## Ni7Si3 (C2/m)
DFT (r2SCAN) results
bulk elastic modulus: 217 GPa

## La6C2N (C2/m)
r2SCAN+rVV10 results
bulk elastic modulus: 38 GPa

## IrSbSe4 (C2/m)
r2SCAN+rVV10 results
bulk elastic modulus: 40 GPa

## Sr2RhCuAl4 (Amm2)
DFT (r2SCAN) results
bulk elastic modulus: 57 GPa

## CaPdZn4 (F-43m)
DFT (r2SCAN) results
bulk elastic modulus: 90 GPa

## La2Co3Ni (R-3m)
DFT (r2SCAN) results
bulk elastic modulus: 88 GPa

## Ca3LaIr2 (C2/m)
DFT (r2SCAN) results
bulk elastic modulus: 49 GPa

## AlTi4N2S (P-6m2)
DFT (r2SCAN) results
bulk elastic modulus: 173 GPa